First-principles data

crystal  space group  method  max. abs. magnetic moment per O atom (within atomic spheres) [μB]
NaO6Sr2Te  P21/c  HSE  0.25